First-principles data

## Cu$_3$O$_5$Zr (P2/c)
r²SCAN results
density: 6.00 g/cc
decomposition energy (negative if stable): 82 meV/atom
cohesive energy per atom: 5.19 eV/atom

## B$_6$LaMnV (Imm2)
r²SCAN results
density: 5.79 g/cc
decomposition energy (negative if stable): 48 meV/atom
cohesive energy per atom: 6.03 eV/atom
total DOS at the Fermi energy: 0.24 per eV per atom

## Cr$_3$Cs$_2$H$_{12}$K (Pmna)
r²SCAN results
density: 3.16 g/cc
decomposition energy (negative if stable): 32 meV/atom
cohesive energy per atom: 2.41 eV/atom

## HfN$_5$SrY$_3$ (P2$_1$/m)
r²SCAN results
density: 6.87 g/cc
cohesive energy per atom: 6.25 eV/atom

## double perovskite Sr₂ErRuO₆
r²SCAN results
density: 6.64 g/cc
decomposition energy (negative if stable): -35 meV/atom

## F$_7$Mn$_2$Mo (P2$_1$)
r²SCAN+U results
density: 3.98 g/cc
decomposition energy (negative if stable): 52 meV/atom

## TiGa3Si2 (Pmma)
r²SCAN results
density: 5.09 g/cc
decomposition energy (negative if stable): 32 meV/atom
cohesive energy per atom: 4.00 eV/atom
total DOS at the Fermi energy: 0.26 per eV per atom

## SrCo2GeO6 (P-1)
r²SCAN+U results
density: 5.05 g/cc
decomposition energy (negative if stable): 44 meV/atom

## Ag$_5$Bi$_3$Sr (P2$_1$/m), nonmagnetic calculation
r²SCAN results
density: 9.19 g/cc
cohesive energy per atom: 2.77 eV/atom
total DOS at the Fermi energy: 0.272 per eV per atom

## FeGaB (Pmmm)
r²SCAN results
density: 6.70 g/cc
decomposition energy (negative if stable): 98 meV/atom
cohesive energy per atom: 4.64 eV/atom
total DOS at the Fermi energy: 0.30 per eV per atom

## CMgN$_2$W$_2$ (R$\bar{3}$m)
r²SCAN results
density: 12.11 g/cc
cohesive energy per atom: 6.49 eV/atom
total DOS at the Fermi energy: 0.046 per eV per atom

## Al$_2$HfNd (P2$_1$/m)
r²SCAN results
density: 7.18 g/cc
decomposition energy (negative if stable): 69 meV/atom
total DOS at the Fermi energy: 0.54 per eV per atom